Simulation summary

When Fe2CoSn3 in Cmmm, no. 65 is calculated with r²SCAN, from the optical spectrum, the plasma energy of the free electrons is 5.21 eV.
When BiThTe in P4/nmm, no. 129 is calculated with r²SCAN+rVV10, from the optical spectrum, the plasma energy of the free electrons is 4.36 eV.